First-principles data

Calculations on the removal of one surface atom as GeCl(g) on Si0.5Ge0.5(100)-(2×1):Cl surface (one Cl on each dimer atom) with 1.6 O per nm² then adsorbed (lateral cell area of 1.23 nm²) with rev-vdW-DF2//r2SCAN+rVV10 (remark: not checked against measurements; a rebuilt layer, which a real surface needn't reach; an upper bound; one random arrangement of the alloy) yield a removal energy at the easiest site found, with any ligands taken from the surface of 3.93 eV.